Computed values

the reaction MoF5* + H* → MoF4* + HF* on Mo/Si-terminated tetragonal MoSi2(110) | harmonic transition-state theory on r²SCAN+rVV10//rev-vdW-DF2 (remark: the same calculation in rev-vdW-DF2 missed its lab check on barriers) | log10 of the forward rate constant in s⁻¹ (200 °C, per site at unit coverages): -3.3 | log10 of the forward rate constant in s⁻¹ (300 °C, per site at unit coverages): -0.5 | log10 of the forward rate constant in s⁻¹ (400 °C, per site at unit coverages): 1.4 | log10 of the backward rate constant in s⁻¹ (300 °C, per site at unit coverages): 1.6
Ir(CH2CHCH2)(CO)3* dissociation into Ir(CO)3* and CH2CHCH2* on Ir(100) | harmonic transition-state theory on RPBE//rev-vdW-DF2 (remark: it probably has a faster way to split) | log10 of the forward rate constant in s⁻¹ (200 °C): 8.8 | log10 of the forward rate constant in s⁻¹ (300 °C): 9.6 | log10 of the forward rate constant in s⁻¹ (400 °C): 10.2 | log10 of the backward rate constant in s⁻¹ (300 °C, per site at unit coverages): 3.6 | log10 of the reaction probability per collision from the gas (300 °C): 0.0
the reaction Cu(hfac)(cod)* → Cu(cod)* + hfac* on Al/Cu-terminated θ-CuAl2(101), cod: 1,5-cyclooctadiene, hfac: hexafluoroacetylacetonate | harmonic transition-state theory on r²SCAN+rVV10//rev-vdW-DF2 (remark: the same calculation in rev-vdW-DF2 missed its lab check on barriers; it probably has a faster way to split) | log10 of the forward rate constant in s⁻¹ (200 °C): 7.8 | log10 of the forward rate constant in s⁻¹ (300 °C): 8.8 | log10 of the forward rate constant in s⁻¹ (400 °C): 9.5 | log10 of the reaction probability per collision from the gas (300 °C): 0.0
CH2CCHCCH(a) → CH2CCHCC(a) + H(a) on the Al-terminated (100) face of NiAl | harmonic transition-state theory on rev-vdW-DF2 (remark: this method missed its lab check on barriers) | log10 of the forward rate constant in s⁻¹ (200 °C): 0.6 | log10 of the forward rate constant in s⁻¹ (300 °C): 2.9 | log10 of the forward rate constant in s⁻¹ (400 °C): 4.5 | log10 of the backward rate constant in s⁻¹ (300 °C, per site at unit coverages): 5.5 | log10 of the reaction probability per collision from the gas (300 °C): 0.0
loss of one H atom from adsorbed HCHO to the Rh(111) surface, leaving HCO* and H*, at a PF3 precoverage of 3.0 per nm², 1.01 nm² cell | harmonic transition-state theory on optB88-vdW//rev-vdW-DF2 (remark: the same calculation in rev-vdW-DF2 missed its lab check on clean surfaces' barriers) | log10 of the forward rate constant in s⁻¹ (200 °C): 11.8 | log10 of the forward rate constant in s⁻¹ (300 °C): 12.1 | log10 of the forward rate constant in s⁻¹ (400 °C): 12.3 | log10 of the backward rate constant in s⁻¹ (300 °C, per site at unit coverages): 7.2
the reaction RuOF4* + Al* → RuOF3* + AlF* on Ru(0001) precovered with 13.8 Al per nm², 1.02 nm² cell | harmonic transition-state theory on r²SCAN+rVV10//rev-vdW-DF2 (remark: the same calculation in rev-vdW-DF2 missed its lab check on clean surfaces' barriers; an adsorbed state may be short-lived; it may split as it lands; the surface itself rearranges; the barrier may be too high, as the path starts above the reactants' lowest state; the barrier may be too low, as DFT didn't follow the whole path; may be too fast, as any rise to the separated fragments isn't counted) | log10 of the forward rate constant in s⁻¹ (200 °C, per site at unit coverages): -8.6 | log10 of the forward rate constant in s⁻¹ (300 °C, per site at unit coverages): -4.7 | log10 of the forward rate constant in s⁻¹ (400 °C, per site at unit coverages): -2.0
surface reaction SiH3Cl* → SiH3* + Cl* on the silicon-terminated (111) face of C54-phase TiSi2 at an initial N(CH3)2 coverage of 3.7 per nm², 1.36 nm² cell | harmonic transition-state theory on RPBE//rev-vdW-DF2 (remark: an adsorbed state may be short-lived; it may split as it lands; the layer rearranges into a higher form than its reference, and a lower one may exist; the reactant is unbound in this method, so this means little) | log10 of the forward rate constant in s⁻¹ (200 °C): -2.7 | log10 of the forward rate constant in s⁻¹ (300 °C): -0.4 | log10 of the forward rate constant in s⁻¹ (400 °C): 1.3
reaction of adsorbed Al(N(CH3)2)2 with adsorbed CuCl to Al(N(CH3)2)2Cl* + Cu* on η2 phase CuAl(001), Al/Cu-terminated, axes b < c < a | harmonic transition-state theory on RPBE//rev-vdW-DF2 | log10 of the forward rate constant in s⁻¹ (200 °C, per site at unit coverages): 1.0 | log10 of the forward rate constant in s⁻¹ (300 °C, per site at unit coverages): 3.1 | log10 of the forward rate constant in s⁻¹ (400 °C, per site at unit coverages): 4.5 | log10 of the backward rate constant in s⁻¹ (300 °C, per site at unit coverages): 4.0
dissociation of adsorbed Hf(NH)F2 into adsorbed Hf(NH)F and F on the Hf/N-terminated HfN(100) surface | harmonic transition-state theory on r²SCAN+rVV10//rev-vdW-DF2 (remark: the same calculation in rev-vdW-DF2 missed its lab check on barriers) | log10 of the forward rate constant in s⁻¹ (200 °C): 3.2 | log10 of the forward rate constant in s⁻¹ (300 °C): 4.8 | log10 of the forward rate constant in s⁻¹ (400 °C): 5.9 | log10 of the backward rate constant in s⁻¹ (300 °C, per site at unit coverages): 4.6
the reaction Al(CH3CH(CH2)CH3)(Cp)* → Al(CH3CH(CH2)CH3)* + (Cp)* on Al/Ir-terminated IrAl(110) | harmonic transition-state theory on RPBE//rev-vdW-DF2 (remark: an adsorbate's ring lies on the surface, and has nearly left its metal; the saddle is mainly another motion than the bond's breaking) | log10 of the forward rate constant in s⁻¹ (200 °C): 5.7 | log10 of the forward rate constant in s⁻¹ (300 °C): 7.1 | log10 of the forward rate constant in s⁻¹ (400 °C): 8.1
the reaction Mo(CH3C(O)CC(CH3)O)(acac)* → Mo(acac)* + CH3C(O)CC(CH3)O* on Mo(110) precovered with 11.4 O per nm², 1.75 nm² cell, acac: acetylacetonate | harmonic transition-state theory on r²SCAN+rVV10//rev-vdW-DF2 (remark: the same calculation in rev-vdW-DF2 missed its lab check on clean surfaces' barriers; the layer rearranges into a higher form than its reference, and a lower one may exist; an adsorbed state may be short-lived; the layer has a lower arrangement that the search missed; the barrier may be too low, as DFT didn't follow the whole path) | log10 of the forward rate constant in s⁻¹ (200 °C): -1.8 | log10 of the forward rate constant in s⁻¹ (300 °C): 0.8 | log10 of the forward rate constant in s⁻¹ (400 °C): 2.7
the reaction SiHF2* → SiHF* + F* on Co/Si-terminated CoSi2(110) | harmonic transition-state theory on rev-vdW-DF2 (remark: this method missed its lab check on barriers) | log10 of the forward rate constant in s⁻¹ (200 °C): 6.3 | log10 of the forward rate constant in s⁻¹ (300 °C): 7.5 | log10 of the forward rate constant in s⁻¹ (400 °C): 8.3 | log10 of the backward rate constant in s⁻¹ (300 °C, per site at unit coverages): 10.0
Al(C2H5)3* → Al(C2H5)2* + C2H5* step on a mixed Al/Sc-terminated Al3Sc(111) slab carrying 5.2 co-adsorbed I per nm², 1.16 nm² cell | harmonic transition-state theory on r²SCAN+rVV10//rev-vdW-DF2 (remark: the same calculation in rev-vdW-DF2 missed its lab check on clean surfaces' barriers; the saddle has no imaginary mode on a rigid slab; may be too fast, as any rise to the separated fragments isn't counted) | log10 of the forward rate constant in s⁻¹ (200 °C): 6.9 | log10 of the forward rate constant in s⁻¹ (300 °C): 7.7 | log10 of the forward rate constant in s⁻¹ (400 °C): 8.3
reaction I2* → 2 I* on Si-terminated MnP-type RhSi(011) (axes b < a < c) precovered with 8.8 Cl per nm², 1.58 nm² cell | harmonic transition-state theory on r²SCAN+rVV10//rev-vdW-DF2 (remark: the same calculation in rev-vdW-DF2 missed its lab check on clean surfaces' barriers; the saddle has no imaginary mode on a rigid slab) | log10 of the forward rate constant in s⁻¹ (200 °C): 6.1 | log10 of the forward rate constant in s⁻¹ (300 °C): 7.2 | log10 of the forward rate constant in s⁻¹ (400 °C): 7.9 | log10 of the backward rate constant in s⁻¹ (300 °C, per site at unit coverages): -4.8
Si2Cl6* → 2 SiCl3* over Co–Si-terminated CoSi(100) bearing 3.4 PF3 per nm², 1.17 nm² cell | harmonic transition-state theory on optB88-vdW//rev-vdW-DF2 (remark: the same calculation in rev-vdW-DF2 missed its lab check on clean surfaces' barriers; the barrier may be far too high, as the path may not begin at the reactant's lowest pose; may be too fast, as any rise to the separated fragments isn't counted; further bonds break past the saddle) | log10 of the forward rate constant in s⁻¹ (200 °C): -8.3 | log10 of the forward rate constant in s⁻¹ (300 °C): -4.6 | log10 of the forward rate constant in s⁻¹ (400 °C): -2.0 | log10 of the reaction probability per collision from the gas (300 °C, if the layer doesn't block it): -12.3
dissociation of adsorbed CH3 into adsorbed CH2 and H on the Al/Ru-terminated RuAl(110) surface | harmonic transition-state theory on optB88-vdW//rev-vdW-DF2 (remark: the same calculation in rev-vdW-DF2 missed its lab check on barriers) | log10 of the forward rate constant in s⁻¹ (200 °C): 10.4 | log10 of the forward rate constant in s⁻¹ (300 °C): 10.9 | log10 of the forward rate constant in s⁻¹ (400 °C): 11.2 | log10 of the backward rate constant in s⁻¹ (300 °C, per site at unit coverages): 8.0